Computed values

| formula | space group | case | theory | remark | result | experiment |
|---|---|---|---|---|---|---|
| amorphous indium gallium zinc oxide with an atomic ratio of In:Ga:Zn = 1:1:4 | - | Zn atom (bonded to 4 O; to 5 O without the defect; 2.23 Å from the defect) at an O vacancy (charge +2; the missing O was bonded to 2 In and 2 Zn; nearest metals Zn at 2.2 Å, Zn at 2.2 Å, Ga at 2.7 Å, In at 2.8 Å and In at 2.9 Å) | DFT (r2SCAN) | such values missed their lab check; a learned potential made the glass | ⁶⁷Zn quadrupolar coupling constant C_Q -20.7 MHz; EFG asymmetry parameter η 0.48 | - |
| cubic AlP | - | hydrogen interstitial defect (H<sub>i</sub>), charge -1 | hybrid DFT (HSE06) | - | H-Al bond length (2 nearest Al atoms) 1.95 angstrom; d(H–Al) for the 3rd–4th nearest Al atoms 2.40 angstrom; distance between H and its nearest P neighbour 2.71 angstrom; interatomic distance r between H and its 2nd–5th closest P atoms 2.80 angstrom; interatomic distance r(H–P) to the 6th closest P atom 2.92 angstrom | - |
| bare (110) surface of RuAl | - | ordered monolayer of the alkyne C20H38 (R-C≡CH → RCC* + ½ H2, R = octadecyl), 3.99 molecules per nm², 1 per cell | r2SCAN+rVV10 on rev-vdW-DF2 geometries | not checked against measurements; r2SCAN+rVV10's magnetism here may be an artefact | reaction energy per molecule relative to the uncoated surface and gas-phase molecules (negative = favorable) -3.91 eV; work function of the bare surface 4.81 eV | - |
| O vacancy with 2 added F atoms near the amorphous La<sub>2</sub>O<sub>3</sub>/amorphous HfO<sub>2</sub> interface | - | 0.5 Å into the amorphous HfO2 from interface 1 | hybrid DFT (HSE06) | one site in one model; its depth differs with its charge | net magnetic moment (spin only) in charge state +4 2 μ_B; Hirshfeld spin moment of the O atom carrying the most spin, charge state +4 0.69 μ_B | - |
| amorphous SiO2 with 4.1 OH per nm² | - | C atom (in a molecule with no bond to the surface; bonded to 2 H, N and C; one of 2 alike) of intact adsorbed HNEt2, coverage 0.69 per nm² | r2SCAN ΔSCF on r2SCAN+rVV10 geometries | not checked against measurements; one small patch, and a learned potential made the glass; the surface is metastable, as it has a lower form; at best metastable, as a reacted form is lower | core-level C 1s binding-energy shift (relative to C bonded to 2 H, N and C in gaseous HNEt2) -0.12 eV; initial-state part of the C 1s shift (relative to C bonded to 2 H, N and C in gaseous HNEt2) 0.70 eV; final-state (screening) part of the C 1s shift (relative to C bonded to 2 H, N and C in gaseous HNEt2) -0.82 eV | - |
| Sc(cyclo[C(CH2)CHCHCHCH])(MeCp)2 adsorbed on Sc/Si-terminated ScSi(010) (axes c < a < b) | - | - | r2SCAN+rVV10//rev-vdW-DF2 | the same calculation in rev-vdW-DF2 missed its lab check; an adsorbate's ring lies on the surface, and has nearly left its metal | energy of formation from Sc(s), CH<sub>4</sub>(g) and H<sub>2</sub>(g) 15.68 eV | - |
| zinc blende BeO | - | stress-free | r2SCAN+rVV10 | - | average effective coordination number of Be 4.0; average first-shell bond length of Be 1.641 angstrom; average effective coordination number of O 4.0; average first-shell bond length of O 1.641 angstrom | - |
| reaction MoCl<sub>4</sub>* + Si* → MoCl<sub>3</sub>* + SiCl* on Si-terminated tetragonal MoSi<sub>2</sub>(112) precovered with 16.9 Si per nm² | - | 1.24 nm² cell | rev-vdW-DF2 | this method missed its lab check on clean surfaces' barriers; the layer has a lower arrangement that the search missed; the surface itself rearranges; the layer rearranges into a lower form than its reference; the clean surface's value is doubtful | ΔE<sub>a</sub>,app (covered − clean), with gas-phase reference states -0.20 eV | - |
| HfZrO<sub>4</sub> | Pc, no. 7 | lanthanum-tantalum pair (La<sub>Zr</sub>–Ta<sub>Hf</sub>), polar orthorhombic phase, Hf and Zr in alternate (001) planes, charge +1, spin 1/2, about C1 symmetry, nucleus: Ta with 7 O at 1.93 to 2.24 Å, part of the defect, 5.12 Å from the atom with the most spin | r2SCAN on HSE06 geometries | a lower, rearranged state exists | atomic spin population (Voronoi partitioning) 0.000 electrons | - |
| clean Ti(0001) surface | - | reacted SiMe2(NMe2)2 (split into C4H10NSi (on Ti), 2 × H (on Ti) and C2H6N (on Ti)), coverage 0.84 per nm² | r2SCAN on r2SCAN+rVV10 geometries | other products may be lower | surface work function in the presence of the adsorbate 3.32 eV | - |
| N diffusion along the Σ5 (310)[001] symmetric tilt grain boundary in fcc Rh | - | - | DFT (r2SCAN) | this method missed its lab check | diffusion activation energy along [001], including any defect formation 0.55 eV; diffusion activation energy along [1-30], including any defect formation 0.96 eV; minimum activation energy over directions, referenced to bulk diffusion -0.68 eV; Q<sub>gb</sub>,min − Q<sub>bulk</sub> + E<sub>seg</sub> -2.02 eV | - |
| (132)-oriented Pt surface | Fm-3m, no. 225 | unreconstructed, vicinal to (111) | r2SCAN+rVV10 on rescaled PBEsol geometries | not checked against measurements | E<sub>surf</sub> 2.35 J/m^2 | Pt (Fm-3m): mean surface energy 2.28 J/m² (polycrystal) |